First-principles data

PBEsol ΔSCF on r2SCAN+rVV10 geometries gives a C atom (in C6H18N3Zr; bonded to 3 H and N; one of 6 alike) of the adsorbed product of the step O-H* + Zr(NMe2)4 → O-Zr(NMe2)3* + HNMe2 on amorphous HfO2 with 6.7 OH per nm² (coverage 0.84 per nm²) (remark: its lab check passed, but had no case like this; one small patch, and a learned potential made the glass; the product may have lower forms) a core-level C 1s binding energy (from the vacuum level of the adsorbate-free surface, calibrated to one measured line) of 289.58 eV.
r2SCAN ΔSCF predicts that the complex formed by a substitutional Sn impurity at the Si site and interstitial K in alpha-quartz SiO2 (space group No. 154) (charge +1, atom: O with 1 Si at 1.62 Å, 1 Sn at 1.94 Å and 1 K at 2.85 Å, 1.9 Å from the defect) (remark: such values missed their lab check) has a core-level O 1s binding-energy shift (relative to the perfect crystal) of 0.31 eV, an initial-state part of the O 1s shift (relative to the perfect crystal) of 0.92 eV and a final-state (screening) part of the O 1s shift (relative to the perfect crystal) of -0.61 eV.